DFT results

1. Ba2La2NaAgS6 in Amm2: PBE0 (remark: doubtful: the cell and its end members may not have kept one structure) energy of mixing from BaLaAgS3 and BaLaNaS3 in the Cmcm structure -0.355 meV/atom